{"formula": "Ta3Nb4", "sg": "I4/mmm", "xc": "WC", "volume per atom [A^3/atom]": 17.7}